Task: estimate the HSE result for the strontium gallium selenide SrGa4Se7 (Pmn2_1, orthorhombic).
Answer: theoretical lowest direct bandgap 2.84 eV, calculated density 4.61 g cm⁻³ and E_hull (compound itself excluded from the hull) 38 meV/atom

Q: What does HSE give for NaCaCl3 (R-3)?
A: The theoretical lowest direct bandgap is 6.91 eV.

Task: estimate the HSE result for Ca5(PO4)3Br (P6_3/m, hexagonal).
Answer: theoretical lowest direct bandgap 6.25 eV

Q: What does HSE give for the gallium niobium oxide Ga4NbO8 (C2/m, monoclinic)?
A: The theoretical lowest direct bandgap is 1.79 eV.

Q: What does r2SCANh give for the strontium calcium nitride SrCa2N2 (P-3m1, trigonal)?
A: The theoretical lowest direct bandgap is 2.89 eV and the calculated density is 3.53 g cm⁻³.

Q: What does HSE give for the sodium copper titanium sulfide NaCuTiS3 (Pnma, orthorhombic)?
A: The theoretical lowest direct bandgap is 0.96 eV.

Q: What does HSE give for Bi2O2(SO4) (C2/c, monoclinic)?
A: The theoretical lowest direct bandgap is 4.33 eV.

Q: What does HSE give for BaGe7P12 (R-3)?
A: The theoretical lowest direct bandgap is 1.74 eV.